Calculated properties

Q: What does LDA give for BaCu2SiS4 (I-42m)?
A: The hole eff. mass (directional harmonic avg.) is 0.802 m0, the Hill-averaged shear modulus GH is 20.53 GPa, the VRH Young's modulus is 56.37 GPa, the single-crystal elastic constant C11 is 116.2 GPa and the single-crystal elastic constant C12 is 82.77 GPa.

Task: estimate the r2SCAN+D3(BJ) result for Li2Mg2InGaO6 (No. 5).
Answer: hole eff. mass (directional harmonic avg.) 1.196 m0

Task: estimate the r²SCAN result for Cs3RbHFBr2 (No. 6) (remark: doubtful).
Answer: hole eff. mass (directional harmonic avg.) 2.478 m0

Q: What does optB88-vdW give for W2Te3Se (No. 8)?
A: The hole eff. mass (directional harmonic avg.) is 1.162 m0.

Task: estimate the GGA-PBEsol result for Al5P2As2Sb (Imm2) (remark: doubtful).
Answer: hole eff. mass (directional harmonic avg.) 0.394 m0

Q: What does vdW-DF2 give for YHSe2 (P21/m)?
A: The hole eff. mass (directional harmonic avg.) is 0.661 m0.

Q: What does optB86b-vdW give for P2SSe2 (No. 166) (remark: doubtful: the gap is so narrow that the bands may be inverted)?
A: The hole eff. mass (directional harmonic avg.) is 0.243 m0.

Task: estimate the GGA-PBEsol result for MgZnCuInS4 (I-4).
Answer: hole eff. mass (directional harmonic avg.) 0.448 m0, Hill-averaged shear modulus GH 25.07 GPa, VRH Young's modulus 67.34 GPa, highest Γ-point phonon frequency of the simulation cell 350.7 cm⁻¹, mixing energy relative to Mg2CuInS4 and Zn2CuInS4 in the I-42m structure 0.695 meV atom⁻¹ and νH 0.343

Task: estimate the MGGAC result for BaSiTe3 (No. 12) (remark: doubtful).
Answer: hole eff. mass (directional harmonic avg.) 0.602 m0

Q: What does GGA-PBEsol give for Mg4SiGeO8 (No. 216)?
A: The hole eff. mass (directional harmonic avg.) is 2.129 m0, the Hill-averaged shear modulus GH is 107.6 GPa, the VRH Young's modulus is 267.6 GPa, the single-crystal elastic constant C11 is 297.1 GPa and the single-crystal elastic constant C12 is 112.0 GPa.

Task: estimate the GGA-PBEsol result for Zn4SeS2Te (Cm).
Answer: hole eff. mass (directional harmonic avg.) 0.280 m0, Hill-averaged shear modulus GH 28.67 GPa, VRH Young's modulus 74.94 GPa, highest Γ-point phonon frequency of the simulation cell 301.1 cm⁻¹, mixing energy relative to Zn4S3Te and Zn4Se3Te in the Cm structure 7.997 meV atom⁻¹ and νH 0.307

Task: estimate the TASK result for CuAgSO4 (No. 82) (remark: doubtful).
Answer: hole eff. mass (directional harmonic avg.) 2.974 m0

Task: estimate the r²SCAN result for SnPb5SiO8 (No. 44) (remark: doubtful: two programs disagree under PBEsol).
Answer: hole eff. mass (directional harmonic avg.) 1.726 m0

Q: What does r²SCAN give for SrAl2O4 (Pnma)?
A: The hole eff. mass (directional harmonic avg.) is 1.251 m0.

Q: What does GGA-PBEsol give for BaAgAsSe3 (No. 11) (remark: doubtful: the gap is so narrow that the bands may be inverted)?
A: The hole eff. mass (directional harmonic avg.) is 0.605 m0.

Task: estimate the r2SCAN+D4 result for BaMg4O5 (No. 12).
Answer: hole eff. mass (directional harmonic avg.) 1.057 m0

Q: What does SCAN+rVV10 give for CdGe2Br6 (No. 12)?
A: The hole eff. mass (directional harmonic avg.) is 1.463 m0.

Q: What does GGA-PBEsol give for Sn4SSe2Te (No. 160) (remark: doubtful: the gap is so narrow that the bands may be inverted)?
A: The hole eff. mass (directional harmonic avg.) is 0.153 m0.

Q: What does GGA-PBEsol give for LuScV2O8 (I-4m2)?
A: The hole eff. mass (directional harmonic avg.) is 5.250 m0, the Hill-averaged shear modulus GH is 53.19 GPa, the VRH Young's modulus is 142.9 GPa, the single-crystal elastic constant C11 is 264.9 GPa and the single-crystal elastic constant C12 is 69.06 GPa.

Q: What does r²SCAN give for BaSc2ZnSe5 (I4/mcm)?
A: The hole eff. mass (directional harmonic avg.) is 0.557 m0.

Q: What does r²SCAN give for ZnHfF6 (No. 148) (remark: doubtful)?
A: The hole eff. mass (directional harmonic avg.) is 1.761 m0.

Q: What does GGA-PBEsol give for Ga2Al2P3Sb (No. 5)?
A: The hole eff. mass (directional harmonic avg.) is 0.231 m0, the Hill-averaged shear modulus GH is 43.01 GPa, the VRH Young's modulus is 108.4 GPa, the νH is 0.260 and the Vickers hardness (empirical model) is 6.494 GPa.

Task: estimate the TASK result for Cu2GaBTe2Se2 (No. 5).
Answer: hole eff. mass (directional harmonic avg.) 0.454 m0

Q: What does PBEsol+D3(BJ) give for CaSnN2 (No. 122)?
A: The hole eff. mass (directional harmonic avg.) is 0.715 m0.